First-principles data

amorphous InGaZnO4 generated with a cooling rate of 270 K/ps, O atom (neighbours Ga at 1.99 Å (which has 5 O), In at 2.07 Å (5 O), In at 2.07 Å (4 O); 3.12 Å from the defect) at an O vacancy holding one H (charge +1; as H on metal; the missing O was bonded to 2 In, 1 Ga and 1 Zn; nearest metals In at 2.0 Å, Zn at 2.2 Å, In at 2.8 Å, Ga at 3.3 Å and Ga at 3.5 Å) | LAK on r2SCAN geometries (remark: such values missed their lab check; a learned potential made the glass; includes a lasting rearrangement of the glass) | nuclear quadrupole coupling constant C_Q of ¹⁷O 4.91 MHz | asymmetry parameter of the nuclear quadrupole interaction 0.40